Simulation summary

| formula | symmetry | case | functional | result |
|---|---|---|---|---|
| Ca5Bi2O2 | P4/mmm | +1.2% (001) biaxial strain | BLYP | volume 25.7 Å3/atom |
| MgMnSi | P4/nmm | +1.2% [001] uniaxial strain | PET-OMat-S (machine-learned potential) | E_strained − E_unstrained 0.914 meV atom⁻¹; σ_uniaxial (tensile > 0) 1.586 GPa |
| CN2OS2 | P2_12_12_1 | - | HSE06+D3(BJ) | computed electronic band gap 3.20 eV |
| Zn7HgSe7Te | P3m1 | - | DFT-HSE06 | volume 24.6 Å3/atom |